Simulation summary

We ran r2SCAN+SOC on electrons in the conduction band of wurtzite CuI and found that its Seebeck coefficient at 600 K (doping 1e+18 per cm³) is -368 μV/K, its Seebeck coefficient at 600 K (doping 1e+19 per cm³) is -182 μV/K and its Seebeck coefficient at 600 K (doping 1e+20 per cm³) is -58 μV/K.
We ran PBEsol on HSE06 bands+SOC on holes in the valence band of chalcopyrite CuGaS2 and found that its conductivity mass at 300 K (a) is 1.1 m_e and its conductivity mass at 300 K (c) is 0.66 m_e.
We ran hybrid DFT (HSE06) on monoclinic Ag1 Ca1 S3 Sc1 (P21/m, #11) and found that its electronic permittivity is 6.30, its refractive index is 2.51, its birefringence is 0.124, its reflectance below the gap is 0.185 and its electronic polarisability is 18.8 Å³ per formula unit.
We ran DFT (r2SCAN) on tetragonal Mg2 P4 Si1 Sn1 (I-4, #82) and found that its energy above hull is 4 meV/atom, its cohesive energy is 3.58 eV/atom, its density is 2.89 g/cm³ and its formation energy with spin-orbit coupling is -0.465 eV/atom.
When ScTi2VO6 (P1) is calculated with r2SCAN+U, the mean phonon frequency (Sc) is 285 cm-1, the mean phonon frequency (Ti) is 294 cm-1, the mean phonon frequency (V) is 253 cm-1 and the mean phonon frequency (O) is 429 cm-1.
We ran DFT (r2SCAN) on orthorhombic Ga8 Rh3 Y3 (Immm, #71) and found that its rms displacement along one axis at 0 K (Y) is 0.040 Å, its rms displacement along one axis at 0 K (Rh) is 0.036 Å and its rms displacement along one axis at 0 K (Ga) is 0.042 Å.
We ran DFT (r2SCAN) on monoclinic Al2 S2 Se2 Zn1 (C2, #5) and found that its electronic permittivity is 5.18, its ionic permittivity is 2.73, its refractive index is 2.28, its birefringence is 0.027, its reflectance below the gap is 0.152 and its electronic polarisability is 21.9 Å³ per formula unit.
When orthorhombic Cu1 Ga1 O4 Pt1 (Imma, #74) is calculated with r2SCAN+SOC (remark: The undoped crystal's own electrons and holes change the coefficient by 10 μV/K or more up to 10¹⁹ per cm³ at 600 K and up to 10²⁰ at 900 K, and the second set's often at heavier doping and lower temperature too. Those values, of which some even have their sign reversed, hang on the gap, and on giving electrons and holes the same relaxation time. r2SCAN usually makes a gap too narrow. HSE06 gives these bands a gap of 1.43 eV; The holes are so heavy that they may hop rather than move in bands, which the calculation assumes), the undoped Seebeck coefficient (c, 300 K) is -583 μV/K, the undoped Seebeck coefficient (c, 600 K) is -369 μV/K and the undoped Seebeck coefficient (c, 900 K) is -299 μV/K.
When electrons in the conduction band of rhombohedral CaC6 is calculated with r2SCAN+SOC (remark: The undoped crystal's own electrons and holes change the coefficient by 10 μV/K or more up to 10²⁰ per cm³ at 300 K, up to 10²¹ at 600 K and up to 10²¹ at 900 K, and the second set's often at heavier doping and lower temperature too. Those values hang on the overlap, and on giving electrons and holes the same relaxation time. r2SCAN can close a real gap. HSE06 gives these bands no gap), the highest power factor over relaxation time (300 K) is 0.20 ×10¹⁰ W/(m K² s), the highest power factor over relaxation time (600 K) is 0.79 ×10¹⁰ W/(m K² s) and the highest power factor over relaxation time (900 K) is 1.9 ×10¹⁰ W/(m K² s).
When Na5AmO6 (C2/m) is calculated with DFT (r2SCAN), the rms displacement along one axis at 0 K (Na) is 0.065 Å, the rms displacement along one axis at 0 K (Am) is 0.026 Å and the rms displacement along one axis at 0 K (O) is 0.057 Å.
We ran hybrid DFT (HSE06) on rhombohedral Ag3 Se3 Y1 (R-3, #148) and found that its electronic permittivity is 7.55, its refractive index is 2.75, its birefringence is 0.191, its reflectance below the gap is 0.218 and its electronic polarisability is 27.3 Å³ per formula unit.
When NASICON-type MnTi4(PO4)6 is calculated with r2SCAN+U, the rms displacement along one axis at 298 K (Mn) is 0.103 Å, the rms displacement along one axis at 298 K (Ti) is 0.067 Å, the rms displacement along one axis at 298 K (P) is 0.068 Å and the rms displacement along one axis at 298 K (O) is 0.104 Å.